Simulation summary

crystal & method & length of the reacting Y–Cl bond in the first reactant [Å] & Mayer bond order (MBO) of the reactive Y–Cl bond in the first reactant & Y Hirshfeld charge (first reactant) [e] & separation between the Al and I atoms of the second reactant's reacting bond [Å] & second-reactant Mayer bond order for the Al–I bond that undergoes reaction & Hirshfeld atomic charge q(Al) in the second reactant [e] \\
\hline
gas-phase formation of YCl$_2$I and AlClI$_2$ from YCl$_3$ and AlI$_3$ via ligand exchange & ωB97X-D3(BJ) & 2.43 & 1.02 & 0.87 & 2.43 & 1.29 & 0.35 \\